First-principles data

When the (0001) surface plane of scandium sesquisulfide (Sc₂S₃) in R3̄c, no. 167 is calculated with r²SCAN, the ionization energy calculated with the slab's functional is 7.63 eV and the χ (same functional as the slab calculation) is 5.72 eV.